1. tetragonal Th4TiGe4MoN14 (space group P-4), element: N: r2SCAN, initial state alone site-averaged N 1s BE (initial-state approximation) 394.49 eV, largest initial-state N 1s core-level shift between any two sites 0.75 eV